Simulation summary

| Crystal | Space group | Method | Lightness in the CIE L*a*b* color space | a* (CIELAB colour) | CIELAB yellow-blue coordinate b* | CIELAB chroma C* |
|---|---|---|---|---|---|---|
| Ta₆W₅Ir | #71 | DFT (r2SCAN) | 79 | 2 | 4 | 5 |
| Mg2Pt9Bi | P4/mmm | DFT (r2SCAN) | 84 | 0.00 | 3 | 3 |
| Sr2Pd3InAs4 | P-4m2 | DFT (r2SCAN) | 69 | 5 | 5 | 7 |
| La3Pd3Zn | Cmcm | DFT (r2SCAN) | 78 | 1 | 14 | 14 |
| RhPt₂Zn | #123 | DFT (r2SCAN) | 87 | -1 | 7 | 7 |
| NbV2Sn | P4/mmm | DFT (r2SCAN) | 80 | -2 | 4 | 5 |
| Hf3ZnIn2 | P4/mmm | DFT (r2SCAN) | 74 | 2 | 0.00 | 2 |
| CaAu3Sb2 | Immm | DFT (r2SCAN) | 84 | -2 | 7 | 8 |
| Ba₂Ga₃Al₄Si | #115 | DFT (r2SCAN) | 82 | -1 | -2 | 2 |
| Ca₂IrGe₂ | #12 | DFT (r2SCAN) | 72 | -1 | -1 | 1 |
| La₃SeS₂ | #164 | r²SCAN+rVV10 | 61 | 28 | 15 | 31 |
| HfTiMoAu | #99 | DFT (r2SCAN) | 79 | -2 | 1 | 3 |
| AlRhO₂ | #194 | DFT (r2SCAN) | 78 | 4 | 7 | 8 |
| BaAgAu₂Si | #123 | DFT (r2SCAN) | 71 | -1 | 2 | 2 |
| Y₂NbPt₉ | #123 | DFT (r2SCAN) | 82 | 0.00 | 0.00 | 1 |
| ScHf₃Zr₂N₆ | #12 | DFT (r2SCAN) | 95 | -4 | 14 | 15 |
| La₁₂Ni₆Ga | #204 | DFT (r2SCAN) | 80 | 0.00 | 4 | 4 |
| V₂RuN | #194 | DFT (r2SCAN) | 86 | -1 | -1 | 1 |
| Sc₆AgAl₅ | #65 | DFT (r2SCAN) | 80 | 1 | 5 | 5 |
| Fe3GaGe2 | P6/mmm | DFT (r2SCAN) | 78 | -1 | 4 | 4 |
| CaZrMn4Si4 | P4/mmm | DFT (r2SCAN) | 76 | -1 | 3 | 3 |
| NbPt₉Ga₂ | #123 | DFT (r2SCAN) | 83 | -2 | 0.00 | 2 |
| HfTiC | Pmmn | DFT (r2SCAN) | 73 | -1 | 3 | 3 |
| Y₃Mg₃AuAl₂ | #189 | DFT (r2SCAN) | 84 | -4 | 8 | 9 |